At the SCAN level, Sc3Ga2Al3N8 (Cm, No. 8) shows a calculated lowest direct bandgap of 2.032 eV.
According to LDA, SnSi5 (Imm2) has a softest optical mode frequency at q = 0 (negative if unstable) of 94.15 cm^-1.
Experimentally, GeFe2O4 (Fd-3m) has a = 8.411 Å (spinel, normal spinel) and a density of 5.55 g/cm³ (spinel). According to PBE, spinel GeFe2O4 has a cell length a of 8.453 angstrom, a D_calc of 5.462 g/cm^3, a ⟨dNN⟩ of 1.896 angstrom, a minimum first-shell distance around O of 1.803 angstrom and a maximum distance from O to its first-shell neighbors of 1.803 angstrom.
At the SevenNet-l3i5 (machine-learned potential) level, NaLiNbS2 (P3m1, No. 156) (remark: doubtful: it includes the strain energy of another functional's geometry) shows a formation enthalpy of -0.9 eV per atom.
According to MACE-MPA-0 (machine-learned potential), Al4PbSi (R3m, No. 160) (remark: doubtful: it relaxed to a cell whose proportions differ from the given one's by over 8%) has a formation enthalpy of 0.3 eV per atom.
At the GLLB-SC level, an atomically thin sheet of Pt4SeS7 (biaxial strain ε∥ = +2%) shows an effective mass of electrons of 0.56 m0.
According to r2SCAN+rVV10, TiRu3O8 (C2/m, No. 12) (ε_[001] = -1%, uniaxial) has an average DOS within approximately ±0.4 eV of the Fermi level of 0.635 states/eV per atom.
According to LDA, Pd2CoNiO4 (P2/m, No. 10) (ε_[001] = -4.5%, uniaxial) has an average DOS within approximately ±0.2 eV of the Fermi level of 0.584 states/eV per atom, a spin polarization near the Fermi level of 36.09 % and a highest spin magnetic moment among all atomic sites of 0.460 μ_B.
According to PET-OMat-S (machine-learned potential), Mg2CrB6 (P6/mmm, No. 191) has a bulk modulus B of 174 GPa.
According to PBEsol, hafnium zirconate (P21/m, No. 11) (ε_[100] = -0.5%, uniaxial) has a cell length a of 5.128 angstrom, a lattice parameter b of 3.572 angstrom, a cell parameter along the c axis of 7.141 angstrom, a D_calc of 8.472 g/cm^3, a ⟨dNN⟩ of 2.066 angstrom and a minimum first-shell distance around Hf of 2.059 angstrom.
At the LDA level, Mo3InTe3 (P63/m, No. 176) ((0001) biaxial strain, ε = -3%) shows a volume of 23 Å^3/atom.
At the SCAN level, TaCrC2 (R-3m, No. 166) (remark: doubtful: it includes the strain energy of another functional's geometry) shows a formation enthalpy of -0.3 eV per atom.